Computed values

| Compound | Method | Energy difference ΔE with respect to the starting configuration [eV] |
|---|---|---|
| Si: the Si(001) surface with 1 Ge and 2 Si added, structure fad37c | PBEsol | 0.51 |